cubic Sc12MgNi6 (space group Im-3, no. 204)
functional: r²SCAN
DOS(EF): 1.23 per eV per atom

Ti3Cr8Al (space group R3m)
functional: r²SCAN
DOS(EF): 0.74 per eV per atom

trigonal RhIrPd (space group P-3m1, no. 164)
functional: r²SCAN
DOS(EF): 1.34 per eV per atom

orthorhombic La2Mg4RuPd (space group Amm2, no. 38)
functional: r²SCAN
DOS(EF): 0.62 per eV per atom